First-principles data

β-Y<sub>2</sub>Si<sub>2</sub>O<sub>7</sub>, +0.5% uniaxial strain along [010] / DFT-PBE / longest Y–X distance (X = first-shell neighbor) 2.332 angstrom / average strain perpendicular to the loading direction -0.161 %
YSc<sub>4</sub>InN<sub>6</sub> (space group C2/m), +2.4% biaxial strain in the (001) plane / DFT-r2SCAN / longest Y–X distance (X = first-shell neighbor) 2.409 angstrom / out-of-plane strain normal to (001) -1.102 %
CaYAl<sub>8</sub> (space group Cmmm), +1.2% uniaxial strain along [010] / DFT-PBE / longest Y–X distance (X = first-shell neighbor) 3.578 angstrom / average strain perpendicular to the loading direction -0.541 %
Y4HfZrO10 (space group Amm2), +2.25% biaxial strain in the (100) plane / DFT-PBE / longest Y–X distance (X = first-shell neighbor) 2.450 angstrom / out-of-plane strain normal to (100) -1.422 %